DFT results

formula & space group & method & formation enthalpy [eV atom⁻¹] & lab value \\
\hline
Na4MoO5 & P21/c, monoclinic & r2SCAN & -2.08 & - \\
ZnMnTi2O6 & R3, rhombohedral & r2SCAN+U & -2.72 & - \\
GeSbTe3 & R-3 & r2SCAN+rVV10 & -0.11 & - \\
Sn5Se4S & R-3m & optB86b-vdW & -0.46 & - \\
PtHg4 & Im-3m & r2SCAN & -0.15 & formation enthalpy = -9.1 kcal/mol \\
HgW2Re4Se8 & P-1 & HSE06 & -0.41 & - \\
Cr3IrN & Pm-3m, cubic & OFR2 & -0.36 & - \\
Na5Cr3O6 & R-3m, rhombohedral & r2SCAN & -1.90 & - \\
YThH4 & I41/amd, tetragonal & PBEsol & -0.67 & - \\
K2Sn2S3 & I213, cubic & r2SCAN+rVV10 & -0.91 & - \\
Cu2Ti3O8 & C2/m, monoclinic & r2SCAN+U & -2.45 & - \\
Hf2NH & P3m1, trigonal & r2SCAN & -1.25 & - \\
TaMo2 & I4/mmm, tetragonal & r2SCAN & -0.18 & - \\
zinc titanium nitride & P3m1, trigonal & r2SCAN & -1.02 & - \\
Sr2DyTaO6 & P21/c, monoclinic & r2SCAN & -3.48 & - \\
strontium metavanadate & C2/m, monoclinic & r2SCAN & -2.80 & - \\
KLiCrO4 & Cc & r2SCAN & -2.15 & - \\
tungstic oxide & Aea2, orthorhombic & HSEsol & -2.16 & WO3 (monoclinic, P21/c): formation enthalpy = -842.7 kJ/mol (298 K) \\
Sc4Hf3Ge2N10 & P-3m1, trigonal & r2SCAN & -1.60 & - \\
kagome Fe3Sn2 & - & r2SCAN & 0.07 & - \\
TlCu3In6SnSe13 & R3, rhombohedral & r2SCAN+rVV10 & -0.55 & - \\
MnCd2In4Pb2 & Immm & r2SCAN & 0.08 & - \\
BiIr2Te3 & P-3m1, trigonal & r2SCAN+rVV10 & -0.25 & - \\
NaZrSb & P4/nmm, tetragonal & r2SCAN & -0.55 & - \\
MgCoO2 & P3m1, trigonal & r2SCAN & -1.97 & - \\
Ni2PtO4 & Cmmm & r2SCAN+U & -0.99 & - \\
LiAl3Si6 & Pmma & r2SCAN & -0.02 & - \\
Bi2PtAuO7 & Imma, orthorhombic & r2SCAN & -0.74 & - \\
grossite monocalcium dialuminate & - & r2SCAN & -3.32 & formation enthalpy = -950.7 kcal/mol, or -3.436 eV/atom (298 K) \\
HfTiNb3Tc & P4mm & PBEsol & -0.14 & - \\
Lu3Cu3Sb4 & I-43d, cubic & r2SCAN+rVV10 & -0.73 & - \\
indium monobismuthide & P4/nmm, tetragonal & r2SCAN+rVV10 & -0.03 & - \\